Calculated properties

Compound  Symmetry  Case  Method  Result
Ni₄IrSnP  P4/mmm  -  r2SCAN  net magnetization 0.00 μB per atom
CuAl2-type CuIn₂  -  -  r2SCAN  logarithmic moment ω_log of the Eliashberg spectral function at the r2SCAN level 9.7 meV; r2SCAN London penetration depth λL in the clean limit 27 nm; r2SCAN superconducting coherence length in the clean limit 1171 nm; superconducting gap variation over the Fermi surface (r2SCAN) 42 %; r2SCAN-calculated λ × mean-squared phonon energy 69 meV²
Ba7HfSn6O21  R-3  -  DD-r2SCANH with spin-orbit coupling  calculated VBM–CBM gap 4.50 eV
Zr₂CO  R3̄m  -  r2SCAN  E_form -1.97 eV per atom
shandite Ni₃Sn₂S₂  -  -  r2SCAN+rVV10  net magnetization 0.00 μB per atom
cristobalite-like boron phosphate  -  gap: G0W0  the Bethe-Salpeter equation (on r2SCAN's bands, from G0W0's gap)  calculated excitation energy of the lowest bright exciton (using the G0W0 quasiparticle gap) 10.67 eV
K2PbO2  P-1  -  r2SCAN  volume 22.5 Å3/atom
BiPdNbO5  Pm  -  r2SCAN+rVV10  electron effective mass in the lightest direction 0.23 m0; electron effective mass in the heaviest direction 11.44 m0; DOS effective mass of electrons mde 1.86 m0; energy separation to the next conduction band at the CBM 1.56 eV; minimum CB to CB+1 separation ΔE_min around the CBM 0.68 eV; effective hole mass mh* along the direction of smallest mass 0.68 m0
Na₂TaSbO₆  P2₁/c  -  HSE06  calculated minimum vertical gap between the valence and conduction bands 3.77 eV
Ba₈CaTe₃O₁₈  P3̄  -  r2SCAN  E_form -2.51 eV per atom
LiZr₃N₄  I4/mmm  -  r2SCAN  ρ_calc 6.05 g/cm^3; decomposition energy (negative if stable) 15 meV/atom; cohesive energy 6.48 eV per atom; total DOS at the Fermi energy 0.14 per eV per atom
W₂MoSe₆  P6̄2m  -  r2SCAN  DOS effective mass of electrons mde 1.37 m0; electron effective mass in the lightest direction 0.45 m0; electron effective mass in the heaviest direction 16.97 m0; energy separation to the next conduction band at the CBM 0.18 eV; hole DOS mass 2.81 m0; effective hole mass mh* along the direction of smallest mass 0.78 m0